First-principles data

We ran r2SCAN on the (10-10) face of PdRhSe3 in R-3, rhombohedral (5.5 Å film) and found that its surface energy per unit area is 0.75 J m⁻².
We ran PBEsol on Ag4Al in C2/m, monoclinic and found that its mean density of states in a window of roughly ±0.4 eV centred on EF is 0.281 states/eV per atom.
We ran PBEsol on the (11-20) face of MgPb2Sn2S5 in R3m, rhombohedral (6.0 Å film) and found that its calculated bandgap is 0.39 eV.
We ran r2SCAN on Hf2Zr2Ir2CoNi in P-4m2, tetragonal and found that its volume per atom is 17.0 Å³ per atom.
When the (010) face of PtPdTe2Se2 in P21/c, monoclinic (9.8 Å film) is calculated with PET-MAD-S 1.6 (machine-learned potential), the surface energy per unit area is 0.32 J m⁻².
When Ta incorporated on the vanadium sublattice (Ta_V) in VW2GeSi5 in I4mm, tetragonal (1 in 4) is calculated with r2SCAN+SOC (remark: doubtful: it includes the strain energy of another functional's geometry), the ΔE_sub is 0.17 eV.
We ran PBEsol on the (110) face of MnNiN2 in I-42d, tetragonal (6.0 Å film) and found that its mean density of states in a window of roughly ±0.2 eV centred on EF is 0.580 states/eV per atom.
We ran HLE17 on a neutral At vacancy defect (Vac_At) in GeBrAt in P3m1, trigonal (27-atom cell) and found that its calculated largest gap near EF is 1.509 eV and its calculated energy separation between the highest filled and lowest empty states is 0.374 eV.
We ran PBEsol on KLiZnTe2 in C2/m, monoclinic and found that its effective mass of electrons is 0.18 m0.
When SrMgGa4 in P-6m2, hexagonal is calculated with PET-OMat-S (machine-learned potential) (remark: without LO-TO splitting), the highest phonon wavenumber at q = 0 (without LO–TO splitting) is 190 cm^-1.
We ran rVV10 on AlTe in C2/m (remark: doubtful: it relaxed to a cell whose proportions differ from the given one's by over 8%) and found that its Hill shear modulus is 14.76 GPa, its Young's modulus (Voigt–Reuss–Hill average) is 37.25 GPa and its ν_VRH is 0.262.
When ordered K0.5Na0.5TlO in Cm, monoclinic is calculated with r2SCAN+D3(BJ)-ATM, the formation enthalpy is -1.09 eV per atom.
We ran r2SCAN on the (10-10) surface of ReB2-type WB2 in P63/mmc (10.1 Å film) and found that its surface energy per unit area is 3.29 J m⁻².
We ran PBEsol on a neutral Sc vacancy in Sc2MnAgC in P4/mmm (30-atom cell) (remark: not the ground state; doubtful: the cells may be in different spin or electronic states, so their differences needn't come from the stated change) and found that its mean density of states in a window of roughly ±0.4 eV centred on EF is 0.749 states/eV per atom, its spin polarization near the Fermi level is -9.24 %, its net spin magnetic moment per cell is 3.88 Bohr magnetons and its maximum local spin moment is 2.117 Bohr magnetons.
When a film with its surfaces parallel to the (10-10) planes of Zr3Ir2PdAl3 (about 12 Å thick (on the ordered crystal's own axes), with Ta for the outermost Zr) is calculated with HSE06, the work function φ is 4.62 eV.
When IrRh2Co3Ni2 in C2/m, monoclinic is calculated with r2SCAN, the magnetization M is 1.24 μ_B/atom.
We ran HSE06 on YAl in Pm-3m and found that its mean density of states in a window of roughly ±0.2 eV centred on EF is 0.275 states/eV per atom and its Fermi velocity averaged over the Fermi surface is 7.406 10⁵ m/s.
When Ca2PbSnO6 in P21/c, monoclinic is calculated with HSE06, the calculated bandgap is 2.80 eV.
We ran LDA on LuNiPb in P-62m, hexagonal and found that its calculated bandgap is 0.00 eV.
We ran LDA on TiMnO4 in Cccm, orthorhombic and found that its calculated largest gap near EF is 0.722 eV and its calculated energy separation between the highest filled and lowest empty states is 0.722 eV.
We ran r2SCAN on the (110) face of Rh8Cu in I4/mmm, tetragonal (22.6 Å film) and found that its work function φ is 5.12 eV.
When ordered Sn0.5Ge0.5Sb2Te4 in C2/m, monoclinic is calculated with r2SCAN, the effective mass of electrons is 0.10 m0.
When an isolated sheet of alpha-zirconium nitride chloride (2 layers) is calculated with r2SCAN+rVV10, the effective mass of electrons is 0.37 m0.
We ran HSE06 on the (110) face of RuPdP in F-43m, cubic (5.9 Å film) (remark: doubtful: it includes the strain energy of another functional's geometry) and found that its surface energy per unit area is 1.64 J m⁻².
We ran r2SCAN on Si incorporated on the Al sublattice (Si_Al) (site 3 of 3) in Ca2Pd3Al4Ge in P-4m2, tetragonal (5% Si) and found that its lattice constant a is 4.221 angstrom, its c-axis lattice parameter is 10.65 angstrom, its average distance from the dopant site to its 5 nearest neighbors is 2.480 angstrom and its per-atom volume change ΔV/V0 is -0.351 %.
We ran mBEEF on Hf2NbSe2Te4 in P3m1, trigonal and found that its mean density of states in a window of roughly ±0.4 eV centred on EF is 0.343 states/eV per atom.
We ran PBEsol+SOC on a neutral Cu vacancy defect (Vac_Cu) in SrCuF4 in I4/mcm, tetragonal (24-atom cell) and found that its net spin magnetic moment per cell is 2.997 Bohr magnetons, its maximum local spin moment is 1.067 Bohr magnetons and its maximum absolute site-resolved orbital moment m_orb is 0.107 Bohr magnetons.
When a (100) film of CaLa2Pd (about 11 Å thick (on the ordered crystal's own axes), with Sr for the outermost Ca) is calculated with PBEsol, the mean NN distance is 2.940 angstrom, the thickness d from the bottommost to the topmost atom is 11.02 angstrom and the substituent–host nearest-neighbor distance in the film is 3.586 angstrom.
We ran MS0 on Ti3Fe2Al in P4/mmm, tetragonal (remark: doubtful: it includes the strain energy of another functional's geometry) and found that its formation enthalpy is -0.42 eV per atom.
We ran PBEsol+SOC on the (100) surface of FePt4 in I4/m (6.1 Å film) and found that its work function φ is 5.18 eV.
We ran PET-OMat-S (machine-learned potential) on MoPd12 in Im-3 and found that its volume per atom is 15.8 Å³ per atom.
When O incorporated on the S sublattice (O_S) (5-fold site) in Sc3S4 in P-1, triclinic (1 in 16) is calculated with PBEsol, the ΔE_sub is -1.28 eV.